According to PBEsol, tetragonal Yb2H2BrCl (P4mm) has a Debye temperature from elastic wave velocities of 232.4 K. At the PET-MAD-S 1.6 (machine-learned potential) level, K4Hf3TiS8 (R-3m) shows a Debye temperature from elastic wave velocities of 316.5 K. At the PBEsol level, orthorhombic InGa2P2Sb (Imm2) shows a Debye temperature from elastic wave velocities of 298.4 K. At the SevenNet-0 (machine-learned potential) level, monoclinic Sc3Pd2Al2Ga2 (Pm) shows a Debye temperature from elastic wave velocities of 243.8 K. According to PBEsol, NaAg2Cl3 (I4/mmm) has a Debye temperature from elastic wave velocities of 192.2 K. According to PBEsol, orthorhombic LaYPd2In4 (Amm2) has a Debye temperature from elastic wave velocities of 240.2 K. At the MACE-MPA-0 (machine-learned potential) level, Sr2Bi2O2S3 (C2/m) shows a Debye temperature from elastic wave velocities of 190.9 K. At the PET-MAD-S 1.6 (machine-learned potential) level, rhombohedral Al8As3PSb4 (R-3m) shows a Debye temperature from elastic wave velocities of 325.5 K.